Calculated properties

Cu2SiSe3 [P2_1/c]
functional: M11
remark: doubtful: the k-points may have missed a band edge, or a crossing of bands
calculated Eg: 6.5 eV

ordered W0.4Mo0.6 [C2/m]
functional: rev-vdW-DF2
D(E) averaged from about 0.2 eV below to about 0.2 eV above EF: 0.544 states/eV per atom

Lu2GaSi2 [Immm]
functional: DFT-HSE06
remark: doubtful: it includes the strain energy of another functional's geometry
heat of formation: -0.7 eV atom⁻¹

Pb5HgS6 [C2/m], -1.6% biaxial strain in the (001) plane
functional: DFT-HSE06
remark: doubtful
hole conductivity effective mass (directional harmonic mean): 0.237 m_e

Hf3C2Sb [P6_3/mmc], (0001) biaxial strain, ε = +0.75%
functional: DFT-r2SCAN
relative change in the (0001) interplanar spacing: -0.506 %

Dy2CuO4 [I4/mmm]
functional: DFT-PBEsol
calculated density: 8.960 g/cm³
mean NN distance: 2.100 angstrom
unit-cell edge length a: 3.832 angstrom
unit-cell parameter c: 11.43 angstrom
Dy-site bond length averaged over the 4 nearest neighbours: 2.238 angstrom

Ta3Co2Mo4 [P-3m1]
functional: EAM (force field)
V/N: 16 A^3/atom

In3BN2P2 [P3m1], at p = 6 GPa
functional: DFT-PBEsol
V/N: 16 A^3/atom